First-principles data

| Crystal | System | Method | Remark | Result |
|---|---|---|---|---|
| ZrS₂ (zirconium disulphide) | point defect Vac_S⁰ in a sheet, 36 atoms per supercell | DFT (PBEsol) | - | work function 5.13 eV |
| Hf₂ZrS₆ | point defect Vac_S⁰ (next to 2 Hf and 1 Zr) in a sheet, 27 atoms per supercell | HSEsol | doubtful | total magnetization of the cell 2 Bohr magnetons |